DFT results

PBEsol run on Ag1 Au1 Cd2 [Fm-3m, no. 225], at the r2SCAN equilibrium geometry (remark: the lattice has imaginary phonons at 295 K in one or more functionals) finished: mean Fermi velocity vF = 14.6 ×10⁵ m/s
HSE06 run on B6 Os8 Y3 [Fmmm, no. 69], r2SCAN-optimized geometry with lattice parameters a < b < c finished: mean Fermi velocity vF = 3.81 ×10⁵ m/s
LAK run on In1 La2 Pd2 [P4/mbm, no. 127], at the r2SCAN equilibrium geometry finished: mean Fermi velocity vF = 4.43 ×10⁵ m/s
r2SCAN+SOC run on Al1 Pt1 Zr1 [P-62m, no. 189], at the r2SCAN equilibrium geometry finished: mean Fermi velocity vF = 3.20 ×10⁵ m/s
r²SCAN run on cubic CuSe2, at the r2SCAN equilibrium geometry finished: mean Fermi velocity vF = 4.46 ×10⁵ m/s
r²SCAN run on Ge6 Ru7 Sc4 [Im-3m, no. 229], at the r2SCAN equilibrium geometry finished: mean Fermi velocity vF = 2.48 ×10⁵ m/s
LAK run on Heusler LuCu2In [Fm-3m, no. 225], at the r2SCAN equilibrium geometry finished: mean Fermi velocity vF = 7.79 ×10⁵ m/s
r²SCAN run on Al1 La1 [Cmcm, no. 63], DFT structure at the r2SCAN level, a axis longest and c shortest finished: mean Fermi velocity vF = 4.61 ×10⁵ m/s
HSE06 run on HfCo3B2 [P6/mmm], r2SCAN structure (remark: the lattice has imaginary phonons at 295 K in one or more functionals) finished: mean Fermi velocity vF = 6.76 ×10⁵ m/s
r2SCAN+SOC run on LuAu3 [Pmmn], r2SCAN structure, axes a < c < b finished: mean Fermi velocity vF = 8.05 ×10⁵ m/s
LAK run on Co1 Si2 Y1 [Cmcm, no. 63], at the r2SCAN equilibrium geometry, lattice constants ordered c < a < b finished: mean Fermi velocity vF = 5.78 ×10⁵ m/s
PBEsol run on B2 Ir5 Mg2 Si1 [P4/mbm, no. 127], at the r2SCAN equilibrium geometry finished: mean Fermi velocity vF = 7.85 ×10⁵ m/s
HSE06 run on Sc3Cu4Ge4 [Immm], r2SCAN structure, axes a < b < c finished: mean Fermi velocity vF = 7.38 ×10⁵ m/s
HSE06 run on Ga1 Ni2 [P63/mmc, no. 194], at the r2SCAN equilibrium geometry (remark: the lattice has imaginary phonons at 295 K in one or more functionals) finished: mean Fermi velocity vF = 7.08 ×10⁵ m/s
LAK run on Au2 La1 [P6/mmm, no. 191], at the r2SCAN equilibrium geometry (remark: the lattice has imaginary phonons at 295 K in one or more functionals) finished: mean Fermi velocity vF = 6.11 ×10⁵ m/s
r2SCAN+SOC run on RhPb [P6/mmm], r2SCAN structure finished: mean Fermi velocity vF = 7.69 ×10⁵ m/s
r2SCAN+SOC run on Mo [Im-3m], r2SCAN structure finished: mean Fermi velocity vF = 9.48 ×10⁵ m/s
r2SCAN+SOC run on CrB-type YSi, at the r2SCAN equilibrium geometry, lattice constants ordered c < a < b finished: mean Fermi velocity vF = 5.19 ×10⁵ m/s
PBEsol run on Au1 La2 O1 P2 [C2/m, no. 12], r2SCAN-optimized geometry with lattice parameters b < c < a (remark: its Fermi surface is small, so slight doping could change this greatly; it has a gap, or nearly one, in some functional, so may be no metal) finished: mean Fermi velocity vF = 3.30 ×10⁵ m/s
HSE06 run on ZrGe2 [Cmcm], r2SCAN structure, axes c < a < b finished: mean Fermi velocity vF = 7.15 ×10⁵ m/s
HSE06 run on Chevrel-phase Mo3S4, at the r2SCAN equilibrium geometry finished: mean Fermi velocity vF = 2.57 ×10⁵ m/s
PBEsol run on bcc Sr, at the r2SCAN equilibrium geometry finished: mean Fermi velocity vF = 3.87 ×10⁵ m/s
HSE06 run on TiPdGe [Pnma], r2SCAN structure, axes b < a < c (remark: its Fermi surface is small, so slight doping could change this greatly; this method found a gap on its coarse mesh, which may be false) finished: mean Fermi velocity vF = 2.85 ×10⁵ m/s
r²SCAN run on NiAs-type IrSn, at the r2SCAN equilibrium geometry finished: mean Fermi velocity vF = 9.47 ×10⁵ m/s